DFT results

| formula | space group | method | effective density of valence states at 300 K [per cm³] | distance to the next valence band of its spin [eV] | distance to the valence top of the other spin [eV] |
|---|---|---|---|---|---|
| ZnFe(O2)F5 | Imma | r2SCAN+U | 1.8e+21 | 0.00 | 0.12 |